1. Rb3NbSe3Te [R3m, #160], neutral interstitial Rb (Rb_i), 32-atom cell: r2SCAN largest host-atom relaxation distance 1.201 Å
2. Na5H4F [R-3m, #166], neutral Li at an interstitial site (Li_i), 40-atom cell: r2SCAN largest host-atom relaxation distance 0.523 Å
3. K2ZrTaO6 [Fm-3m, #225], neutral interstitial Zr (Zr_i), 40-atom cell: r2SCAN largest host-atom relaxation distance 1.039 Å
4. Pb4SnS5 [C2/m, #12], neutral interstitial S (S_i), 30-atom cell: r²SCAN+rVV10 largest host-atom relaxation distance 1.076 Å
5. ScHf2Ga9 [P4/mmm, #123], neutral interstitial Sc (Sc_i), 48-atom cell: r2SCAN largest host-atom relaxation distance 0.547 Å
6. ordered Ge0.875Si0.125 [P-4m2, #115], neutral interstitial Si (Si_i), 32-atom cell: r2SCAN largest host-atom relaxation distance 0.172 Å
7. Nb8Pd [I4/mmm], neutral N interstitial, 27-atom cell: r2SCAN largest host-atom relaxation distance 0.429 Å
8. Ag2SnSiTe4 [Fmm2], neutral Sn interstitial, 32-atom cell: r2SCAN largest host-atom relaxation distance 2.010 Å
9. TaP [I4_1md, #109], neutral C at an interstitial site (C_i), 36-atom cell: r2SCAN largest host-atom relaxation distance 0.325 Å
10. ordered Hf1.5Zr0.5N [P-3m1, #164], neutral interstitial Zr (Zr_i), 36-atom cell: r2SCAN largest host-atom relaxation distance 0.276 Å
11. LiRuF6 [P312], neutral Xe interstitial, 24-atom cell: r2SCAN largest host-atom relaxation distance 2.710 Å
12. TaFePt14 [P4/mmm, #123], neutral C at an interstitial site (C_i), 32-atom cell: PBEsol largest host-atom relaxation distance 0.085 Å
13. Sc3P [Pnma, #62], neutral Sc vacancy (V_Sc) (14-fold site), 32-atom cell: r2SCAN largest host-atom relaxation distance 0.261 Å
14. Ga6NP3As2 [Pm], neutral P interstitial, 24-atom cell: r2SCAN largest host-atom relaxation distance 0.928 Å
15. ordered ZnS0.75Te0.25 [Cm, #8], neutral O at an interstitial site (O_i), 32-atom cell: HSE06 largest host-atom relaxation distance 0.545 Å
16. LaCoZn [P31m], neutral Ar interstitial, 27-atom cell: PBEsol largest host-atom relaxation distance 3.098 Å
17. GaBP2 [Pm, #6], neutral interstitial Ga (Ga_i), 24-atom cell: r2SCAN largest host-atom relaxation distance 1.379 Å
18. La6CoZn2 [P-62m, #189], neutral interstitial Co (Co_i), 27-atom cell: r2SCAN largest host-atom relaxation distance 0.739 Å
19. WMo2VSe8 [P3m1, #156], neutral interstitial Se (Se_i), 36-atom cell: r²SCAN+rVV10 (remark: doubtful: the cell, or its vacuum, may be too small for this result) largest host-atom relaxation distance 1.704 Å
20. Ti3Pt4Si4 [C2/m, #12], neutral interstitial Pt (Pt_i), 33-atom cell: r2SCAN largest host-atom relaxation distance 0.858 Å
21. GaSb, neutral Ar at an interstitial site (Ar_i), 32-atom cell: r2SCAN largest host-atom relaxation distance 0.164 Å
22. RhCo3 [P6_3/mmc, #194], neutral C at an interstitial site (C_i), 24-atom cell: r2SCAN largest host-atom relaxation distance 0.108 Å
23. KNa2SbCl6 [R3, #146], neutral interstitial K (K_i), 30-atom cell: PBEsol largest host-atom relaxation distance 0.756 Å
24. SrRh4Ga6 [P-6m2, #187], neutral interstitial Sr (Sr_i), 33-atom cell: PBEsol largest host-atom relaxation distance 1.232 Å